{"compound": "LaNiRuAl2", "space_group": "P4/nmm, #129", "method": "PET-OMat-S (machine-learned potential)", "incompressibility [GPa]": 92}
{"compound": "VPt4", "space_group": "C2/m, #12", "method": "PET-OMat-S (machine-learned potential)", "incompressibility [GPa]": 235}